First-principles data

crystal; symmetry; method; remark; bulk modulus [GPa]
HfZrTi2S4Se4; C2/m; vdW-DF2; -; 31
TiMo2SiC4; P3m1; PET-OMAD-S (machine-learned potential); doubtful: it relaxed to a cell whose proportions differ from the given one's by over 8%; 207
Cd₂Zn₃S₄Se; I4̄m2; MACE-MPA-0 (machine-learned potential); -; 58
Rh8Al; I4/mmm; PBEsol; -; 270
Sc₃RhNi₂Sn₃; P6̄2m; PBEsol; -; 120
RhZnSn; F4̄3m; PBEsol; -; 123
Zr₃CN; Imm2; PBEsol; -; 180
zirconium disilicide; P2₁/m; SevenNet-l3i5 (machine-learned potential); -; 128
Nb₄SnC₂S; P6̄m2; PBEsol; -; 191
MgRh₃B; Pm3̄m; PBEsol; -; 198
InSnO2; C2/m; r2SCAN; -; 121
LaRuNiAs₂; P4/nmm; PBEsol; -; 145